Crystal	Symmetry	Case	Method	Remark	Result
the reaction AlCpCl2* → AlCl2* + (Cp)* on Al/Ni-terminated NiAl(110)	-	-	r2SCAN+rVV10//rev-vdW-DF2	this method puts whole depositions too far uphill	reaction energy (each species adsorbed separately) -0.24 eV
bare Ru(0001)	-	reaction CHO2* + H2O → HCOOH + OH* at a full inhibitor layer of HCOOH (bound by HCOOH → CHO2* + ½ H2; 7.6 per nm²), 1.57 nm² cell	optB88-vdW//r2SCAN+rVV10	r2SCAN+rVV10 missed its lab check on layers' densities and losses	activation barrier (from the adsorbed state) 1.82 eV; transition-state energy (relative to the separated reactants) 0.98 eV
selenium–iridium neutral-atom pair in isolation	-	lowest electronic state found	scalar-relativistic r2SCAN	-	highest occupied orbital energy (0.35 Å apart) -3.48 eV; highest occupied orbital energy (0.4 Å apart) -4.04 eV; highest occupied orbital energy (0.45 Å apart) -4.69 eV; highest occupied orbital energy (0.5 Å apart) -4.49 eV; highest occupied orbital energy (0.6 Å apart) -4.39 eV; highest occupied orbital energy (0.7 Å apart) -4.55 eV
hcp Ca	#194	(10-10) top surface, current along [-12-10], single crystal with fully diffuse surfaces	r2SCAN + a Boltzmann size-effect model	-	thin-film resistivity at 295 K (5 nm thick) 23.1 μΩ cm; thin-film resistivity at 295 K (10 nm thick) 17.0 μΩ cm; thin-film resistivity at 295 K (20 nm thick) 13.3 μΩ cm
Tl at the Σ7 (321)[-111] symmetric tilt grain boundary in fcc Au	-	one solute atom per 0.95 nm²	RPBE	only its sign in r2SCAN was checked against measurements	Rice-Wang change in the work of separation per solute atom (negative if embrittling) (solute left where the cleavage finds it) -0.75 eV
alpha-Al2O3	R-3c	Pb on Al's site, charge +1, atom: O with 3 Al at 1.84 to 2.00 Å and 1 Pb at 2.03 Å, 2.0 Å from the defect	r2SCAN ΔSCF	such values missed their lab check	core-level O 1s binding-energy shift (relative to the perfect crystal) 0.69 eV; initial-state part of the O 1s shift (relative to the perfect crystal) 1.31 eV; final-state (screening) part of the O 1s shift (relative to the perfect crystal) -0.62 eV
diamond cubic Si	#227	Ga_{Si}–Pt_{Si} complex, net spin 1 μB at charge 0 and 0 μB at charge -1	DFT-r2SCAN	the spin is unsure; such values missed their lab check	emission width at 0 K (hole capture at charge -1) 0.10 eV
Ni2Al3	P-3m1	Cu on Ni's site	DFT-r2SCAN	not checked against measurements	formation energy relative to that of Cu's most stable site (extreme Ni-rich limit, where a native defect costs no energy) 0.13 eV; formation energy relative to that of Cu's most stable site (extreme Al-rich limit, where a native defect costs no energy) 0.00 eV; formation energy relative to that of Cu's most stable site (chemical potentials midway between their two extremes) 0.00 eV
LuPdIn	#189	r2SCAN structure	r2SCAN + spin-orbit coupling	-	ballistic conductance per area (across the (0001) plane) 0.617 ×10¹⁵ S/m²; ballistic conductance per area (across the (10-10) plane) 0.335 ×10¹⁵ S/m²; ballistic conductance per area (across the (11-20) plane) 0.342 ×10¹⁵ S/m²; ballistic conductance per area (across the (10-11) plane) 0.602 ×10¹⁵ S/m²
gaseous TaCl5(py)	-	name: pentachloro(pyridine)tantalum	PBE0-D3(BJ)//ωB97X-D3(BJ)	not checked against measurements	vertical ionization energy 9.83 eV; adiabatic ionization energy 9.29 eV; vertical electron affinity 1.98 eV; adiabatic electron affinity 2.19 eV; anion vertical detachment energy 2.44 eV
Ni(acac)2 adsorbed on Ni/Si-terminated NiSi(111) precovered with 1.3 acac per nm²	-	1.54 nm² cell, acac: acetylacetonate	rev-vdW-DF2	-	shortest bond from adsorbate Ni to surface Si 2.23 Å; shortest bond from adsorbate Ni to surface Ni 2.43 Å; shortest bond from adsorbate C to surface Si 2.00 Å; shortest bond from adsorbate O to surface Si 1.72 Å; longest C-C bond length within the adsorbate 1.53 Å; longest C-O bond length within the adsorbate 1.44 Å
AlH2Cp adsorbed on Al-terminated γ-TiAl(110)	-	-	RPBE//rev-vdW-DF2	the same calculation in rev-vdW-DF2 missed its lab check on binding energies; a bond is so stretched that an adsorbate may be little more than its pieces; some starts fell apart, so it may be short-lived	harmonic free energy of adsorption at 10 Pa (200 °C) 0.04 eV; harmonic free energy of adsorption at 10 Pa (300 °C) 0.31 eV; harmonic free energy of adsorption at 10 Pa (400 °C) 0.58 eV